{"formula": "hafnium zirconate", "sg": "Pc", "case": "Y_Zr–C_O, polar orthorhombic phase, Hf and Zr in alternate (001) planes, charge 0, spin 1/2, on the O site with 2 Hf and 1 Zr at a mean 2.11 Å, about C1 symmetry, nucleus: Y with 7 O at 2.16 to 2.99 Å and 1 C at 2.52 Å, part of the defect, 2.52 Å from the atom with the most spin", "xc": "DD-PBE0 on HSE06 geometries", "remark": "this charge is never the stable one", "Voronoi spin population of the atom [electrons]": 0.050}
{"formula": "4H-SiC", "sg": "P63mc", "case": "Be on Si's site next to F on C's site, 4H polytype, charge 0, spin 1/2, on the hexagonal site of Si and the quasi-cubic site of C, about C1 symmetry, nucleus: Si with 4 C at 1.87 to 1.89 Å, 2.92 Å from the atom with the most spin", "xc": "PBEsol on HSE06 geometries", "remark": "this charge is never the stable one", "Voronoi spin population of the atom [electrons]": 0.027}
{"formula": "A-lanthanum sesquioxide", "case": "Mn_La, charge +1, spin 3/2, about Cs symmetry, nucleus: La with 7 O at 2.36 to 2.70 Å, 3.95 Å from the atom with the most spin, mean of 2 alike", "xc": "PBEsol on HSE06 geometries", "remark": "this charge is never the stable one", "Voronoi spin population of the atom [electrons]": 0.002}
{"formula": "monoclinic zirconium(IV) oxide", "sg": "P2₁/c", "case": "Rh_Zr, charge 0, spin 1/2, about C1 symmetry, nucleus: Rh with 6 O at 1.90 to 2.21 Å, part of the defect and with the most spin", "xc": "DD-PBE0 on HSE06 geometries", "Voronoi spin population of the atom [electrons]": 0.689}
{"formula": "β-trisilicon tetranitride", "case": "Irᵢ, charge +2, spin 1/2, about Ci symmetry, nucleus: Si with 4 N at 1.71 to 1.76 Å, 3.51 Å from the atom with the most spin, mean of 2 alike", "xc": "HSE06 hybrid DFT", "Voronoi spin population of the atom [electrons]": 0.003, "d-projected spin magnetization within the atom's PAW sphere [electrons]": 0.002}
{"formula": "o-hafnium(IV) oxide", "sg": "Pca2₁", "case": "Si_Hf–Si_Hf, charge -1, spin 1/2, about C1 symmetry, nucleus: O with 2 Si at 1.69 to 1.81 Å and 1 Hf at 2.53 Å, 1.69 Å from the atom with the most spin", "xc": "r2SCAN on HSE06 geometries", "remark": "this charge is never the stable one; the electron may be partly the host's own", "Voronoi spin population of the atom [electrons]": 0.052}
{"formula": "alpha-gallium mononitride", "case": "Nᵢ–Si_Ga, charge +1, spin 1/2, about Cs symmetry, nucleus: Ga with 4 N at 1.96 Å, 2.9 Å from the atom with the most spin", "xc": "r2SCAN on HSE06 geometries", "Voronoi spin population of the atom [electrons]": 0.001}
{"formula": "C", "sg": "Fd-3m", "case": "Si on C's site next to a vacancy of C, charge +1, spin 1/2, about C2h symmetry, nucleus: C with 4 C at 1.54 to 1.56 Å, 2.49 Å from the atom with the most spin, mean of 2 alike", "xc": "r2SCAN on HSE06 geometries", "Voronoi spin population of the atom [electrons]": 0.015}